Q: What does r2SCAN with HSE06 band edges give for a Tb-on-Sc substitution in ScNbO₄ (Pnc2) (in the growth that favours it most) (remark: further charges may be stable)?
A: The defect formation energy with E_F halfway between the VBM and CBM is 0.80 eV.

Task: estimate the r2SCAN with HSE06 band edges result for N on Al's site in AlN (Fm-3m).
Answer: (2+/1+) thermodynamic transition level above the valence band edge 0.73 eV, (2+/1+) thermodynamic transition level below the conduction band edge 5.33 eV, (1+/0) thermodynamic transition level above the valence band edge 1.29 eV, (1+/0) thermodynamic transition level below the conduction band edge 4.76 eV, (0/2-) thermodynamic transition level above the valence band edge 1.79 eV and (0/2-) thermodynamic transition level below the conduction band edge 4.26 eV

Q: What does hybrid DFT (HSE06) give for interstitial H in CaBi2O4 (C2/m) (remark: further charges may be stable)?
A: The (1+/0) thermodynamic transition level above the valence band edge is 2.90 eV and the (1+/0) thermodynamic transition level below the conduction band edge is 0.02 eV.

Task: estimate the DD-RSH-CAM result for an O-site vacancy in YAM (Y₄Al₂O₉) (site 4e at 0.08 0.51 0.39) (remark: further charges may be stable).
Answer: (2+/1+) thermodynamic transition level above the valence band edge 4.71 eV, (2+/1+) thermodynamic transition level below the conduction band edge 2.99 eV, (1+/0) thermodynamic transition level above the valence band edge 5.72 eV and (1+/0) thermodynamic transition level below the conduction band edge 1.98 eV

Task: estimate the r2SCAN+U result for the (101) facet of Ti₂O₃ (Immm) (top layer Ti, then O).
Answer: surface energy σ 1.3 J m-2

Q: What does r2SCAN+U give for the (010) facet of β-CrAsO₄ (top layer a half layer of Cr, then O)?
A: The average surface energy is 1.30 J m-2, the energy of occupied surface states above the valence band maximum is 0.14 eV, the unoccupied surface-state position below the conduction band edge is 0.91 eV and the mean tensile surface stress averaged over in-plane directions is -0.5 N/m.

Task: estimate the hybrid DFT (HSE06) result for the (210) facet of GaAl₃N₄ (P4̄3m) (top layer a half layer of Al, then a half layer of N, Al (out of GaAl) and 2 N, from the bulk band edges).
Answer: E_vac − E_CBM 0.8 eV

Task: estimate the r2SCAN+rVV10 result for the (001) surface of V5Te8 (C2/m) (ending in Te over 2 V).
Answer: E_vac − E_F 4.9 eV